Calculated properties

We ran DFT (r2SCAN) on zinc blende ZnO with Li on 8.33% of the cation sites and Y on 8.33% of the cation sites (stress-free, one quasi-random Zn40Li4Y4O48 cell) (remark: not checked against measurements) and found that its a lattice parameter is 4.592 Å. When an O atom (bonded to 1 In and 2 Ga; 3.40 Å from the defect) at an O vacancy holding two H (charge +2; as one H on metal and a hydroxyl; the missing O was bonded to 3 Ga; nearest metals Ga at 1.9 Å, Ga at 1.9 Å, Ga at 3.1 Å, Ga at 3.8 Å and Ga at 3.9 Å) in amorphous In-Ga mixed oxide with a molar In-to-Ga ratio of 1:5 is calculated with LAK on r2SCAN geometries (remark: such values missed their lab check; a learned potential made the glass), the C_Q(¹⁷O) is 6.06 MHz. We ran hybrid DFT (HSE06) on an In atom occupying a Zn lattice site paired with a Se-site vacancy in zinc(II) selenide (ZnSe) (charge-state-specific ground-state geometry) (remark: not checked against measurements) and found that its (+/-) level relative to the valence band maximum is 2.11 eV, its pressure coefficient of the (+1/-1) charge transition level with respect to the valence band edge is -67 meV/GPa and its pressure coefficient of the energy separation from the (+1/-1) level up to the CBM is 139 meV/GPa. We ran HISS on a N atom occupying an O lattice site in anatase (titania) (net magnetization 1 μB (q = 0), 0 μB (q = -1)) (remark: one charge is never the lowest (negative U); the host also self-traps holes; such values missed their lab check) and found that its luminescence band width at 0 K for capture of a hole by the defect with charge -1 is 0.68 eV. We ran rev-vdW-DF2 on the reaction cyclo[CH(SiH2)CHCHCHCH]* → cyclo[CH(SiH)CHCHCHCH]* + H* on Si/Ti-terminated C54-TiSi2(131) (axes a < b < c) (remark: this method missed its lab check; an adsorbate has partly split) and found that its activation energy from the adsorbed reactant is 0.43 eV. We ran rev-vdW-DF2 on NH3 adsorbed on Ru(10-15) precovered with 2,3-dimethylbutadiene at 1.2 molecules per nm² (1.69 nm² cell, dmbd: 2,3-dimethylbutadiene) (remark: this method missed its lab check on clean surfaces) and found that its chemisorption or physisorption energy (negative if bound) is -1.21 eV. When V_O near an interface of the Al-doped HfO2/SiO2/Si(001) stack (0.8 Å into the amorphous SiO2 from interface 2, the first interface of SiO2 with HfO2, total charge 0, reaction: Si-Si + H2O → Si-OH + H-Si) is calculated with RPBE (remark: one path at one site in one model; an end point may not be fully relaxed; not checked against measurements), the EIS − E(site⁰) − E(H2O, gas) is 0.75 eV, the apparent reaction barrier measured from the isolated neutral site and gaseous H2O is 2.32 eV and the EFS − E(site⁰) − E(H2O, gas) is -0.07 eV. When a Pt atom occupying a Rh lattice site in rhodium aluminide (RhAl) (Pm-3m, cubic) is calculated with DFT (r2SCAN), the partial charge on platinum from Bader analysis is -2.43 e, the local magnetic moment on Pt is 0 Bohr magnetons, the relaxation volume ΔV_rel is 2.3 Å3, the minimum Pt-Al distance is 2.61 Å and the minimum Pt-Rh distance is 2.97 Å. We ran r2SCAN+rVV10 on rev-vdW-DF2 geometries on an ordered monolayer of the amine C18H39N (R-NH2 → RNH2*, R = octadecyl) on bare tetragonal SrTiO3(001), SrO-ended (remark: this kind of calculation missed its lab check) and found that its packing density with the lower energy per molecule (3.3 vs. 4.95) is 4.95 molecules/nm². When the gas-phase oxidative-addition pathway from PtCl2(CO)2 + PH3 to PtH(PH2)Cl2(CO)2 is calculated with PBE0-D3(BJ)//ωB97X-D3(BJ) (remark: the same calculation in ωB97M-V missed its lab check on activation energies), the enthalpy barrier at 298 K with respect to the free reactants on the singlet potential energy surface is 129.2 kJ mol⁻¹. When Al on Zr's site next to interstitial H in HfZrO4 (Pc) (net spin 1 μB at charge -1 and 0 μB at charge -2, in a metastable form at charge -2) is calculated with DFT (r2SCAN) (remark: one charge is never the lowest (negative U); one charge would lose its carrier to a band; from an extrapolated curve; such barriers missed their lab check, and real ones can be far lower), the Marcus activation energy for electron capture by the defect in charge state -1 is 0.28 eV. When a Wulff-shaped particle of θ (C2/m) Al2O3 (water chemical potential of -1.5 eV referenced to the isolated H2O molecule at 0 K, from bulk and surface energies alone) is calculated with r2SCAN on r2SCAN+rVV10 geometries (remark: the same calculation in r2SCAN+rVV10 missed its lab check), the equivalent sphere diameter below which it is more stable than the α (corundum, R-3c) phase (at that phase's density) is 6.5 nm. We ran rev-vdW-DF2 on a single Sc-for-Co substitution 0.2 Å under the mixed Al–Co termination of CoAl(110) (Sc displaced from the lattice site after relaxation) (remark: this method missed its lab check on pure metals) and found that its E_f(Sc_Co) vs. solid Sc and FM bulk Co is -0.17 eV and its segregation energy E_seg with respect to the same type of site at a depth of 4.1 Å (negative if this site is favoured) is -2.26 eV. We ran DFT-PBEsol on the band of the umbrella of CH3 bonded to C (mixed with the wag of CH2 bonded to C and N; one mode per cell) at the reacting site after the step N-Hf(NH2)(NEtMe)2* + NH3 → N-Hf(NH2)2(NEtMe)* + HNEtMe (earlier: Hf(NEtMe)4 binds at N-H and loses NEtMe as HNEtMe, then NH3 replaces the grafted group's NEtMe with NH2, releasing HNEtMe) on (0001) face of beta-Si3N4 carrying 6.0 NH2 sites and 6.0 NH sites per nm² (1.5 nm² per periodic cell) (remark: such values missed their lab check in r2SCAN+rVV10; the product may have lower forms) and found that its harmonic vibrational frequency is 1308 cm-1. We ran r2SCAN+rVV10 on the reaction Ta-O-H* + InMe3 → Ta-O-InMe2* + CH4 (next cycle's ligand exchange; following O-H* + TaCl5 → O-TaCl4* + HCl and then O-TaCl4* + H2O → O-TaCl3(OH)* + HCl and then O-TaCl3(OH)* + H2O → O-TaCl2(OH)2* + HCl and then O-TaCl2(OH)2* + H2O → O-TaCl(OH)3* + HCl and then O-TaCl(OH)3* + H2O → O-Ta(OH)4* + HCl; the grafted Ta is bonded to one O and one OH of the surface) on α-cristobalite SiO2(101) with 4.9 single silanols per nm² (1.63 nm² cell) and found that its d_In–O (newly formed bond, final state) is 2.23 Å. When the reactant complex (RC) of the protolysis Ta(CH3)3Cl2(g) + N2H4(g) → Ta(NH2NH)(CH3)3Cl(g) + HCl(g) (singlet state) is calculated with ωB97X-D3(BJ), the Ta–Cl distance (bond broken in the reaction) is 2.47 Å, the Mayer bond order of the reaction's scissile Ta–Cl bond is 0.78, the H–N distance (bond broken in the reaction) is 1.01 Å, the Mayer bond order of the reaction's scissile H–N bond is 0.94, the Ta-N internuclear distance for the bond formed in going from reactants to products is 2.32 Å and the MBO(Ta–N) for the bond formed during the reaction is 0.75.